DFT results

Task: estimate the r²SCAN result for rhombohedral Ag3MnSc3Se8 (R-3m).
Answer: shortest Mn–Se distance 2.56 Å, shortest Sc–Se distance 2.69 Å and shortest Ag–Se distance 2.86 Å

Task: estimate the r²SCAN result for hexagonal RhIr2Zn3Ga3 (P-62m).
Answer: shortest Rh–Ga distance 2.53 Å, shortest Ir–Ga distance 2.55 Å and shortest Ir–Zn distance 2.66 Å

Q: What does r²SCAN give for orthorhombic La3Co3Zn (Cmcm)?
A: The closest Co–Co contact distance is 2.33 Å, the shortest Co–Zn distance is 2.53 Å and the shortest La–Co distance is 2.91 Å.

Q: What does r²SCAN give for scheelite-type TmVO4?
A: The shortest V–O distance is 1.72 Å and the shortest Tm–O distance is 2.30 Å.

Q: What does r²SCAN give for rhombohedral Na8CeSi6O18 (R-3m)?
A: The shortest Si–O distance is 1.58 Å, the shortest Ce–O distance is 2.23 Å and the shortest Na–O distance is 2.29 Å.

Q: What does r²SCAN give for trigonal CsCr(SeO4)2 (P-3)?
A: The shortest Se–O distance is 1.62 Å, the shortest Cr–O distance is 1.97 Å and the shortest Cs–O distance is 3.13 Å.

Q: What does r²SCAN give for monoclinic CsBiSiO4 (P2_1/m)?
A: The shortest Si–O distance is 1.61 Å, the shortest Bi–O distance is 2.18 Å and the shortest Cs–O distance is 3.11 Å.

Q: What does r²SCAN give for Na2Rh2NpS6 (C2/m)?
A: The shortest Rh–S distance is 2.40 Å, the shortest Np–S distance is 2.67 Å and the shortest Na–S distance is 2.80 Å.

Q: What does r²SCAN give for tetragonal Ta3Mo2Fe (P4/mmm)?
A: The shortest Ta–Fe distance is 2.71 Å and the shortest Ta–Mo distance is 2.75 Å.

Q: What does r²SCAN give for hexagonal LaZr3N4 (P6_3/mmc)?
A: The shortest Zr–N distance is 2.25 Å and the shortest La–N distance is 2.61 Å.

Task: estimate the r²SCAN result for rhombohedral CaLa3Pd8 (R3m).
Answer: closest Pd–Pd contact distance 2.74 Å, shortest La–Pd distance 3.16 Å and shortest Ca–Pd distance 3.19 Å

Q: What does r²SCAN give for CsAlP2O7 (P21/c)?
A: The shortest P–O distance is 1.50 Å, the shortest Al–O distance is 1.89 Å and the shortest Cs–O distance is 2.97 Å.

Task: estimate the r²SCAN result for cubic Ni24Pt5 (I-43m).
Answer: closest Ni–Ni contact distance 2.27 Å and shortest Ni–Pt distance 2.47 Å

Q: What does r²SCAN give for orthorhombic TiWB2 (Pmc2_1)?
A: The closest B–B contact distance is 1.85 Å, the shortest Ti–B distance is 2.31 Å and the shortest W–B distance is 2.32 Å.

Q: What does r²SCAN give for orthorhombic Y3CuZn (Cmcm)?
A: The shortest Y–Zn distance is 3.00 Å and the shortest Y–Cu distance is 3.01 Å.

Q: What does r²SCAN give for hexagonal ZrTiCS (P6_3mc)?
A: The shortest Ti–C distance is 2.19 Å, the shortest Zr–C distance is 2.30 Å and the shortest Ti–S distance is 2.54 Å.

Q: What does r²SCAN give for hexagonal Y6PtSn2 (P-62m)?
A: The shortest Y–Pt distance is 2.91 Å and the shortest Y–Sn distance is 3.23 Å.

Q: What does r²SCAN give for LaIrAl (Pbcm)?
A: The shortest Ir–Al distance is 2.58 Å and the shortest La–Ir distance is 3.02 Å.

Task: estimate the r²SCAN result for monoclinic CaWN3 (C2/m).
Answer: closest N–N contact distance 1.33 Å, shortest W–N distance 1.77 Å and shortest Ca–N distance 2.33 Å

Task: estimate the r²SCAN result for cubic MgWFe4 (F-43m).
Answer: closest Fe–Fe contact distance 2.39 Å, shortest Mg–Fe distance 2.81 Å and shortest W–Fe distance 2.82 Å

Q: What does r2SCAN+U give for monoclinic KNi3(PO4)(P2O7) (P2_1/c)?
A: The shortest P–O distance is 1.49 Å, the shortest Ni–O distance is 2.01 Å and the shortest K–O distance is 2.76 Å.

Task: estimate the r²SCAN result for Sc2CoGe2 (C2/m).
Answer: shortest Co–Ge distance 2.31 Å and shortest Sc–Ge distance 2.73 Å

Task: estimate the r²SCAN result for cubic Ga2SiF6 (Fm-3m).
Answer: shortest Si–F distance 1.70 Å and shortest Ga–F distance 2.87 Å

Task: estimate the r²SCAN result for orthorhombic La3Co2Ge7 (Cmmm).
Answer: shortest Co–Ge distance 2.35 Å and shortest La–Ge distance 3.05 Å

Task: estimate the r²SCAN result for HfAuAl (P-6m2).
Answer: shortest Au–Al distance 2.55 Å and shortest Hf–Au distance 3.01 Å

Task: estimate the r²SCAN result for rhombohedral Na2PbHf3O8 (R3m).
Answer: shortest Hf–O distance 2.05 Å, shortest Pb–O distance 2.27 Å and shortest Na–O distance 2.29 Å

Q: What does r²SCAN give for monoclinic SrZn11Al (C2/m)?
A: The closest Zn–Zn contact distance is 2.56 Å, the shortest Zn–Al distance is 2.61 Å and the shortest Sr–Zn distance is 3.19 Å.

Task: estimate the r²SCAN result for hexagonal LaRh2In (P6_3/mmc).
Answer: shortest Rh–In distance 2.73 Å and shortest La–Rh distance 3.05 Å

Task: estimate the r²SCAN result for tetragonal CrMn2ZnN (P4/mmm).
Answer: shortest Cr–N distance 1.94 Å, shortest Mn–N distance 1.99 Å and shortest Mn–Zn distance 2.78 Å

Task: estimate the r²SCAN result for tetragonal BaSrCl2F2 (P4mm).
Answer: shortest Sr–F distance 2.52 Å, shortest Ba–F distance 2.63 Å and shortest Sr–Cl distance 3.12 Å

Task: estimate the r²SCAN result for orthorhombic LaCuMg2S4 (Cmcm).
Answer: shortest Cu–S distance 2.27 Å, shortest Mg–S distance 2.53 Å and shortest La–S distance 2.88 Å

Task: estimate the r2SCAN+rVV10 result for KNaTcBr6 (P-31c).
Answer: shortest Tc–Br distance 2.52 Å, shortest Na–Br distance 2.91 Å and shortest K–Br distance 3.21 Å